Computed values

- bixbyite indium sesquioxide, Zn_In-Zn_In pair, charge -1, spin 1/2, on the In site with 6 O at a mean 2.18 Å and the In site with 6 O at a mean 2.19 Å, about C1 symmetry, nucleus: In with 6 O at 2.15 to 2.26 Å, 4.06 Å from the atom with the most spin: r2SCAN on HSE06 geometries (remark: this charge is never the stable one; the isotropic part lacks core polarization) isotropic ¹¹⁵In hyperfine coupling a -52.6 MHz, axial ¹¹⁵In hyperfine coupling b (A∥ = a + 2b) 0.61 MHz